[HSE06 on r2SCAN geometries] low-density a-InGaZnO4 model with ρ = 5.24 g·cm⁻³, O atom (bonded to 2 Ga and 1 Zn; 1.68 Å from the defect) at interstitial H (charge +1; as a hydroxyl; nearest metals Ga at 2.5 Å, Ga at 2.6 Å, Zn at 2.6 Å, In at 2.7 Å and Ga at 2.9 Å) (remark: such values missed their lab check; a learned potential made the glass): ¹⁷O quadrupolar coupling constant C_Q = 4.82 MHz
[DFT (r2SCAN)] amorphous multicomponent oxide with In, Ga and Zn cations in a mole ratio of 2:1:1, O atom (bonded to 2 Ga and 1 Zn at 1.87 to 2.05 Å), no defects, quench #4 (remark: such values missed their lab check; a learned potential made the glass): ¹⁷O quadrupolar coupling constant C_Q = 4.68 MHz, quadrupolar asymmetry parameter η_Q = 0.51
[HSE06 on r2SCAN geometries] amorphous multicomponent oxide with In, Ga and Zn cations in a mole ratio of 3:1:2, O atom (bonded to 3 In and 1 Zn at 1.94 to 2.33 Å), no defects, quench #7 (remark: such values missed their lab check; a learned potential made the glass): ¹⁷O quadrupolar coupling constant C_Q = -3.52 MHz
[LAK on r2SCAN geometries] amorphous multicomponent oxide with In, Ga and Zn cations in a mole ratio of 10:1:1, O atom (neighbours Ga at 1.90 Å (which has 4 O), In at 2.09 Å (5 O), In at 2.29 Å (6 O), In at 2.29 Å (4 O); 2.69 Å from the defect) at an O vacancy (charge 0; the missing O was bonded to 3 In; nearest metals In at 2.0 Å, In at 2.1 Å, In at 2.3 Å, In at 2.9 Å and Zn at 3.2 Å) (remark: such values missed their lab check; a learned potential made the glass; it may ionize in a larger cell): ¹⁷O quadrupolar coupling constant C_Q = 3.07 MHz, quadrupolar asymmetry parameter η_Q = 0.50
[DFT (r2SCAN)] amorphous multicomponent oxide with In, Ga and Zn cations in a mole ratio of 2:2:1, O atom (bonded to 1 In, 1 Ga and 2 Zn; 3.69 Å from the defect) at interstitial H (charge -1; as a hydroxyl; nearest metals Zn at 2.5 Å, In at 2.7 Å, Zn at 2.7 Å, In at 3.0 Å and Ga at 3.1 Å) (remark: such values missed their lab check; a learned potential made the glass; metals trap two of the electrons, and in HSE06 such forms are almost never as stable as charge +1): ¹⁷O quadrupolar coupling constant C_Q = 2.03 MHz, quadrupolar asymmetry parameter η_Q = 0.54
[DFT (r2SCAN)] amorphous multicomponent oxide with In, Ga and Zn cations in a mole ratio of 1:3:6, O atom (bonded to 1 Ga and 2 Zn; to 1 Ga and 3 Zn without the defect; 3.10 Å from the defect) at interstitial H (charge +1; as a hydroxyl; nearest metals Zn at 2.5 Å, Zn at 2.5 Å, In at 2.7 Å, Ga at 2.9 Å and Zn at 3.0 Å) (remark: such values missed their lab check; a learned potential made the glass; the structure isn't a minimum in HSE06): ¹⁷O quadrupolar coupling constant C_Q = 3.74 MHz, quadrupolar asymmetry parameter η_Q = 0.17
[DFT (r2SCAN)] amorphous multicomponent oxide with In, Ga and Zn cations in a mole ratio of 4:1:1, O atom (bonded to 3 In and 1 Zn; 3.38 Å from the defect) (the higher in coupling of 2 such) at interstitial H (charge +1; as a hydroxyl; nearest metals In at 2.3 Å, In at 2.6 Å, Zn at 2.6 Å, In at 2.6 Å and In at 2.8 Å) (remark: such values missed their lab check; a learned potential made the glass): ¹⁷O quadrupolar coupling constant C_Q = -1.54 MHz, quadrupolar asymmetry parameter η_Q = 0.49
[DFT (r2SCAN)] amorphous In-Ga-Zn oxide (In:Ga:Zn = 1:1:4), O atom (bonded to 1 Ga and 2 Zn; 2.03 Å from the defect) at an O vacancy (charge +2; the missing O was bonded to 1 Ga and 3 Zn; nearest metals Zn at 2.2 Å, Zn at 2.4 Å, Ga at 2.4 Å, Zn at 2.6 Å and Ga at 3.1 Å) (remark: such values missed their lab check; a learned potential made the glass): ¹⁷O quadrupolar coupling constant C_Q = 4.25 MHz, quadrupolar asymmetry parameter η_Q = 0.56
[HSE06 on r2SCAN geometries] amorphous multicomponent oxide with In, Ga and Zn cations in a mole ratio of 1:1:2, O atom (bonded to 1 In, 1 Ga and 2 Zn at 1.90 to 2.30 Å), no defects, quench #6 (remark: such values missed their lab check; a learned potential made the glass): ¹⁷O quadrupolar coupling constant C_Q = 4.18 MHz
[LAK on r2SCAN geometries] amorphous In2O3, O atom (bonded to 3 In; 3.85 Å from the defect) at interstitial H (charge -1; as H on metal; nearest metals In at 1.9 Å, In at 2.0 Å, In at 2.8 Å, In at 2.8 Å and In at 3.1 Å) (remark: such values missed their lab check; a learned potential made the glass; usually not the lowest form at this charge; includes a lasting rearrangement of the glass): ¹⁷O quadrupolar coupling constant C_Q = 2.22 MHz
[DFT (r2SCAN)] amorphous In-Zn-O with In:Zn = 2:1, O atom (bonded to 3 In and 1 Zn; 3.26 Å from the defect) at an O vacancy holding one H (charge +1; as H on metal; the missing O was bonded to 3 In; nearest metals In at 2.0 Å, In at 2.1 Å, In at 2.8 Å, In at 3.3 Å and In at 3.7 Å) (remark: such values missed their lab check; a learned potential made the glass; the sign means little, as η is near 1): ¹⁷O quadrupolar coupling constant C_Q = 2.96 MHz, quadrupolar asymmetry parameter η_Q = 0.94
[LAK on r2SCAN geometries] amorphous In-Ga-O with In:Ga = 3:1, O atom (bonded to 2 In and 1 Ga at 1.83 to 2.16 Å) (the higher in coupling of 2 such), no defects, quench #4 (remark: such values missed their lab check; a learned potential made the glass): ¹⁷O quadrupolar coupling constant C_Q = 5.35 MHz
[HSE06 on r2SCAN geometries] amorphous In-Ga-Zn oxide (In:Ga:Zn = 4:2:3), O atom (bonded to 4 In; 3.07 Å from the defect) at interstitial H (charge -1; as a hydroxyl; nearest metals In at 2.6 Å, In at 2.7 Å, In at 2.8 Å, In at 2.8 Å and Zn at 3.1 Å) (remark: such values missed their lab check; a learned potential made the glass; it may ionize in a larger cell; metals trap two of the electrons, and in HSE06 such forms are almost never as stable as charge +1; includes a lasting rearrangement of the glass): ¹⁷O quadrupolar coupling constant C_Q = 2.11 MHz